DFT results

crystal & system & theory & lowest Wiberg bond order from Cr to the ligand's phosphoryl O & highest Wiberg bond order from Cr to the ligand's phosphoryl O & Wiberg bond order from Cr to hydroxide & lowest Wiberg bond order from Cr to water & highest Wiberg bond order from Cr to water \\
\hline
aqueous [Cr(C2H5O7P2)(OH)(H2O)3]⁻ & octahedral, quartet, ligand bound by 2 phosphoryl O, protonated at alcohol O and phosphoryl O; ligand, in any protonation state: 1-hydroxyethane-1,1-diphosphonate & ωB97M-V/SMD//B3LYP-D4 with no outer waters & 0.46 & 0.50 & 0.52 & 0.27 & 0.29 \\